{"compound": "In15GaTe8S16", "space_group": "Cm", "method": "HSEsol", "ρ [g/cm^3]": 4.50, "signed distance to the hull of all other phases (positive above) [meV per atom]": 23}
{"compound": "Zr12Si3O28(PO4)Cl", "space_group": "C2", "system": "no spin", "method": "DFT-r2SCAN", "ρ [g/cm^3]": 5.45, "cohesive energy (E_coh) [eV per atom]": 6.96}
{"compound": "orthorhombic AsMgPSn", "space_group": "I212121", "method": "r²SCAN+rVV10", "ρ [g/cm^3]": 3.97, "signed distance to the hull of all other phases (positive above) [meV per atom]": 3, "cohesive energy (E_coh) [eV per atom]": 3.37}
{"compound": "orthorhombic CaI3In", "space_group": "Cmcm", "method": "r²SCAN+rVV10", "ρ [g/cm^3]": 4.59, "signed distance to the hull of all other phases (positive above) [meV per atom]": 15, "cohesive energy (E_coh) [eV per atom]": 3.15}
{"compound": "rhombohedral InKO2", "space_group": "R-3m", "method": "r²SCAN+rVV10", "ρ [g/cm^3]": 5.40, "signed distance to the hull of all other phases (positive above) [meV per atom]": -136, "cohesive energy (E_coh) [eV per atom]": 4.20}
{"compound": "triclinic O32Si7Sr16Zr", "space_group": "P1", "system": "no spin", "method": "r²SCAN0", "ρ [g/cm^3]": 4.60}
{"compound": "trigonal Ag2AlInO4", "space_group": "P-3m1", "method": "DFT-r2SCAN", "ρ [g/cm^3]": 6.82, "signed distance to the hull of all other phases (positive above) [meV per atom]": 96, "cohesive energy (E_coh) [eV per atom]": 4.50}
{"compound": "rhombohedral As2SeTe2", "space_group": "R-3m", "method": "r²SCAN+rVV10", "ρ [g/cm^3]": 6.03, "signed distance to the hull of all other phases (positive above) [meV per atom]": 2, "cohesive energy (E_coh) [eV per atom]": 2.82}
{"compound": "orthorhombic InTe2Y3", "space_group": "Immm", "method": "r²SCAN+rVV10", "ρ [g/cm^3]": 6.02, "signed distance to the hull of all other phases (positive above) [meV per atom]": 17, "cohesive energy (E_coh) [eV per atom]": 4.72, "Fermi-level density of states [per eV per atom]": 0.22}
{"compound": "Ba2NiScAsO3", "space_group": "P4/nmm", "method": "DFT-r2SCAN", "ρ [g/cm^3]": 5.89, "signed distance to the hull of all other phases (positive above) [meV per atom]": -37, "cohesive energy (E_coh) [eV per atom]": 5.57, "Fermi-level density of states [per eV per atom]": 0.21}
{"compound": "rhombohedral Pb4Sb3", "space_group": "R-3m", "method": "r²SCAN+rVV10", "ρ [g/cm^3]": 8.77, "signed distance to the hull of all other phases (positive above) [meV per atom]": 11, "cohesive energy (E_coh) [eV per atom]": 3.00, "Fermi-level density of states [per eV per atom]": 0.35}
{"compound": "tetragonal Cu12GaSi3", "space_group": "P4/mmm", "method": "DFT-r2SCAN", "ρ [g/cm^3]": 8.10, "signed distance to the hull of all other phases (positive above) [meV per atom]": 30, "cohesive energy (E_coh) [eV per atom]": 4.03, "Fermi-level density of states [per eV per atom]": 0.26}
{"compound": "triclinic Ca5Mn3O24Ti5Y3", "space_group": "P1", "method": "r²SCAN+U", "ρ [g/cm^3]": 4.64, "signed distance to the hull of all other phases (positive above) [meV per atom]": 15}
{"compound": "monoclinic N6ScTi5", "space_group": "C2/m", "method": "DFT-r2SCAN", "ρ [g/cm^3]": 5.23, "signed distance to the hull of all other phases (positive above) [meV per atom]": 9, "cohesive energy (E_coh) [eV per atom]": 6.66, "Fermi-level density of states [per eV per atom]": 0.36}
{"compound": "tetragonal Al2GeS", "space_group": "I-42d", "method": "DFT-r2SCAN", "ρ [g/cm^3]": 3.01, "signed distance to the hull of all other phases (positive above) [meV per atom]": 41, "cohesive energy (E_coh) [eV per atom]": 4.01}
{"compound": "tetragonal BeGa2S4", "space_group": "I-4", "method": "DFT-r2SCAN", "ρ [g/cm^3]": 3.42, "signed distance to the hull of all other phases (positive above) [meV per atom]": 6, "cohesive energy (E_coh) [eV per atom]": 3.98}
{"compound": "rhombohedral La3O6Sc", "space_group": "R-3", "method": "DFT-r2SCAN", "ρ [g/cm^3]": 5.62, "signed distance to the hull of all other phases (positive above) [meV per atom]": 43, "cohesive energy (E_coh) [eV per atom]": 6.99}
{"compound": "CuZn15Sn16Sb32", "space_group": "P-4", "method": "HSEsol", "ρ [g/cm^3]": 5.78, "signed distance to the hull of all other phases (positive above) [meV per atom]": 5}
{"compound": "orthorhombic S4Sn2Zr", "space_group": "Pbam", "method": "r²SCAN+rVV10", "ρ [g/cm^3]": 4.24, "signed distance to the hull of all other phases (positive above) [meV per atom]": 39, "cohesive energy (E_coh) [eV per atom]": 4.64}
{"compound": "tetragonal Ba2O9V5", "space_group": "P4/mmm", "method": "DFT-PBEsol", "ρ [g/cm^3]": 6.32, "signed distance to the hull of all other phases (positive above) [meV per atom]": -1, "Fermi-level density of states [per eV per atom]": 0.29}
{"compound": "hexagonal Ir3La7", "space_group": "P63mc", "method": "DFT-r2SCAN", "ρ [g/cm^3]": 8.70, "signed distance to the hull of all other phases (positive above) [meV per atom]": -5, "cohesive energy (E_coh) [eV per atom]": 5.52, "Fermi-level density of states [per eV per atom]": 1.05}
{"compound": "orthorhombic CuSi2Y", "space_group": "Cmcm", "method": "DFT-r2SCAN", "ρ [g/cm^3]": 5.15, "signed distance to the hull of all other phases (positive above) [meV per atom]": 38, "cohesive energy (E_coh) [eV per atom]": 4.96, "Fermi-level density of states [per eV per atom]": 0.20}
{"compound": "Ba24Bi15O60(AsO4)", "space_group": "R3m", "method": "DFT-r2SCAN", "ρ [g/cm^3]": 6.54, "signed distance to the hull of all other phases (positive above) [meV per atom]": 95, "cohesive energy (E_coh) [eV per atom]": 4.53}
{"compound": "Ca4P2O", "space_group": "I4/mmm", "system": "no spin", "method": "DFT-r2SCAN", "ρ [g/cm^3]": 2.61, "cohesive energy (E_coh) [eV per atom]": 4.47}